| compound | symmetry | case | theory | remark | result |
|---|---|---|---|---|---|
| Hf-Mo-W-Pb compound Hf₄MoWPb₂ | #123 | +1% (100) biaxial strain | WC | - | density of states within about 0.2 eV of the Fermi level 0.521 states/eV per atom |
| C₆H₄Br₂O₂Te | #7 | using the C₆H₄Br₂O₂Se cell parameters | r2SCAN+D3(BJ) | - | hole mass (harmonic mean over directions) 1.739 m_e |
| Ti-Co-Ni compound Ti₅Co₆Ni | #71 | shear strain of +1.5% between the [010] and [100] directions | OFR2 | - | density of states within about 0.4 eV of the Fermi level 0.786 states/eV per atom |
| C₃H₆S | #14 | - | DFT-LDA | doubtful | hole mass (harmonic mean over directions) 3.570 m_e |